La on Hf's site in a stack of monoclinic HfO2(010) between TiN(001) electrodes (N = 9.4×10¹³ cm⁻², m-HfO2 site coordinated to 7 O, 10.6 Å from the electrode's outermost plane at interface 1) was studied in HSE06 (remark: one site in one model; a hybrid's energy for a metal is a doubtful reference; not checked against measurements), where its formation energy at the electrode Fermi level, referenced to dhcp La and hcp Hf equals 0.68 eV.